Calculated properties

| Formula | Symmetry | Case | Functional | Remark | Result | observed |
|---|---|---|---|---|---|---|
| AgAuIn4 | P-3m1 | 4 + 4 superlattice | PET-OMAD-S (machine-learned potential) | - | ΔH$_{f}$ -0.03 eV/atom | - |
| tetragonal LaNiSiN | P4/nmm | - | r²SCAN | - | average volume per atom 15.2 Å3/atom | - |
| tetragonal MoPt$_{2}$ | I4/mmm | - | optB88-vdW | - | DOS near E$_{F}$ (about ±0.4 eV) 0.757 states/eV per atom | - |
| hexagonal LaCeCu$_{2}$Si$_{2}$ | P$\bar{6}$m2 | (2,2) superlattice | TASK | - | magnetic moment 0.17 μ_B/atom | - |
| Cu5Sn | R32 | - | HSE | - | calculated electronic band gap 0.00 eV | Cu5Sn (phase not stated): band gap = 0 eV (metallic, no gap) |
| MnFeCo6Ga4 | Cmmm | 1 + 1 superlattice | r²SCAN | - | DOS near E$_{F}$ (about ±0.4 eV) 0.590 states/eV per atom; spin polarization P close to the Fermi level -12.97 %; maximum site-projected spin moment 3.319 μB | - |
| Nb2V2PdIn | Cmmm | 1 + 1 superlattice | BEEF-vdW | doubtful: it includes the strain energy of another functional's geometry | ΔH$_{f}$ -0.06 eV/atom | - |
| GaTeSiAs | - | sheet | HSE06+D3 | doubtful | EA 3.88 eV | - |
| ScAlTe2 | P-6m2 | 2 + 2 superlattice | WC | - | DOS near E$_{F}$ (about ±0.4 eV) 0.488 states/eV per atom | - |
| tetragonal CuRuAl$_{2}$ | P4/mmm | (2,2) superlattice | r²SCAN | - | crystallographic density D$_{x}$ 6.897 g/cc; average nearest-neighbor distance ⟨d$_{NN}$⟩ 2.548 Å; cell parameter a 3.005 Å; c lattice constant 11.66 Å; average distance d$_{avg}$ from Ru to the 8 nearest atoms 2.558 Å; average distance d$_{avg}$ from Cu to the 8 nearest atoms 2.596 Å | - |
| orthorhombic Mn$_{2}$NiPdAl$_{4}$ | Pmmm | (1,1) superlattice | WC | - | DOS near E$_{F}$ (about ±0.4 eV) 0.484 states/eV per atom; spin polarization P close to the Fermi level -28.36 %; maximum site-projected spin moment 2.350 μB | - |
| tetragonal Ta$_{2}$VFe | P4/mmm | - | GGA-PBEsol | - | magnetic moment 0.05 μ_B/atom | - |
| Nb2CoIrSi2 | P-4m2 | 1 + 1 superlattice | r²SCAN | - | average volume per atom 16.0 Å3/atom | - |
| orthorhombic HfZrGe$_{2}$ | Pmc2$_{1}$ | (2,2) superlattice | optB88-vdW | - | DOS near E$_{F}$ (about ±0.4 eV) 0.312 states/eV per atom | - |
| BaPdAgBiSb | Pma2 | 2 + 2 superlattice | r²SCAN | - | DOS near E$_{F}$ (about ±0.4 eV) 0.394 states/eV per atom | - |
| tetragonal RhAuCd$_{2}$In$_{2}$ | P4/mmm | (2,2) superlattice | HSE | - | ΔH$_{f}$ -0.25 eV/atom | - |
| tetragonal HfZrNi$_{2}$Si$_{4}$ | P4mm | - | MACE-MPA-0 (machine-learned potential) | - | ΔH$_{f}$ -0.68 eV/atom | - |
| rhombohedral Cs$_{2}$LuScTe$_{4}$ | R$\bar{3}$m | (2,2) superlattice | PET-OMat-S+D3(BJ) (machine-learned potential) | - | average volume per atom 36.0 Å3/atom | - |
| tetragonal MgAs$_{2}$ | I4$_{1}$22 | - | RPA@r2SCAN | - | ΔH$_{f}$ -0.43 eV/atom | - |
| Ga2AlInSe2S2 | P3m1 | 2 + 2 superlattice | r2SCANh | - | calculated electronic band gap 1.94 eV | - |
| chalcopyrite CuAlS$_{2}$ | - | - | GGA-PBEsol | - | absorption edge at α = 10 μm⁻¹ 2.971 eV; reflectivity R(λ = 589 nm) 25.00 %; refractive index at 589 nm 2.997; imaginary part of the refractive index at 589 nm 0.089; refractive index at 193 nm 3.082; imaginary part of the refractive index at 193 nm 1.723 | refractive index = 2.4 (chalcopyrite) |
| tetragonal Mo$_{2}$Ag$_{2}$CuAl$_{3}$ | P4mm | - | HSE | - | ΔH$_{f}$ 0.14 eV/atom | - |
| triclinic Cd$_{3}$Hg$_{3}$S$_{4}$Se$_{2}$ | P1 | (1,1) superlattice | r²SCAN | - | electron effective mass m* 0.04 m0 | - |
| tetragonal Zr$_{4}$CoRh | P4/mmm | (1,1) superlattice | revTPSS | doubtful: it includes the strain energy of another functional's geometry | ΔH$_{f}$ -0.35 eV/atom | - |
| hexagonal Co$_{10}$CuPd | P$\bar{6}$m2 | (2,2) superlattice | SevenNet-l3i5 (machine-learned potential) | - | ΔH$_{f}$ 0.02 eV/atom | - |
| In$_{2}$SeS | - | 2D sheet, bilayer, 0° twist, S atop Se | DFT-LDA | - | binding energy per unit area between the two layers 0.067 J/m² | - |
| tetragonal LaPtAuZn$_{2}$ | P4/nmm | - | PET-OMAD-S (machine-learned potential) | doubtful: it relaxed to a cell whose proportions differ from the given one's by over 8% | ΔH$_{f}$ -0.65 eV/atom | - |
| tetragonal Sc$_{2}$HfTl | P4/mmm | - | r²SCAN | - | crystallographic density D$_{x}$ 8.510 g/cc; average nearest-neighbor distance ⟨d$_{NN}$⟩ 3.130 Å; cell parameter a 3.327 Å; c lattice constant 8.333 Å; average distance d$_{avg}$ from Tl to the 12 nearest atoms 3.187 Å | - |
| TaIr3 | P63/mmc | - | DFT-LDA | - | DOS near E$_{F}$ (about ±0.4 eV) 0.419 states/eV per atom | - |
| rhombohedral Sc$_{2}$SbS | R$\bar{3}$m | - | HSE | - | average volume per atom 21.1 Å3/atom | - |
| CrB-type YGe | - | - | HSE | - | ΔH$_{f}$ -1.00 eV/atom | - |
| Pb2SeS | R-3m | 1 + 1 superlattice | GGA-PBEsol | - | Voigt–Reuss–Hill shear modulus 31.57 GPa; Young's modulus (Voigt–Reuss–Hill average) 79.94 GPa; Voigt-Reuss-Hill Poisson ratio ν$_{VRH}$ 0.266; longitudinal sound speed in the polycrystalline material 3.498 km/s; S-wave velocity of the polycrystalline material 1.975 km/s; Debye temperature derived from elastic moduli 218.2 K | - |